First-principles data

zinc-blende indium phosphide, P vacancy defect, charge 0, spin 1/2, about D2d symmetry, nucleus: P with 4 In at 2.56 Å, 6.54 Å from the atom with the most spin, mean of 8 alike
functional: HSE06
remark: this charge is never the stable one; a mean over unlike nuclei or directions; the isotropic part lacks core polarization
isotropic ³¹P hyperfine coupling a: 16.9 MHz
axial ³¹P hyperfine coupling b (A∥ = a + 2b): 2.15 MHz

zinc-blende gallium phosphide [No. 216], gallium–phosphorus divacancy, charge +2, spin 1, about Cs symmetry, nucleus: P with 4 Ga at 2.36 to 2.37 Å, 7.63 Å from the atom with the most spin, mean of 2 alike
functional: DD-PBE0 on HSE06 geometries
remark: the isotropic part lacks core polarization
isotropic ³¹P hyperfine coupling a: 13.1 MHz
axial ³¹P hyperfine coupling b (A∥ = a + 2b): 6.88 MHz